With rev-vdW-DF2, we obtain for Cu 2-atom cluster on dimerized Si(100)-(2×1) carrying a single F on every dimer atom (lowest-energy configuration found, surface reaction allowed) (remark: the same calculation in r2SCAN+rVV10 missed its lab check; an atom lies within the surface; includes the cost of raising sunken adatoms to the surface; it reacts with the surface, and a lower structure may well be missing) a −E_form per atom of the adsorbed cluster, relative to isolated adatoms (positive = stable) of 0.41 eV. Calculations on a single hydrogen atom on the (111) face of nickel with RPBE yield a shortest adatom–Ni bond length at the saddle point of the hop with the lowest activation energy of 1.63 angstrom, a transition-state height above the clean surface's topmost atom, for the lowest-barrier hop of 1.07 angstrom, a q_Bader(TS), lowest-barrier hop of -0.24 e and an adatom spin moment magnitude (Hirshfeld) at the lowest-barrier hopping saddle point of 0.00 μB.